Computed values

We ran mBEEF on ClCsGeO<sub>6</sub> (No. 149) and found that its CBM effective mass is 0.75 mₑ.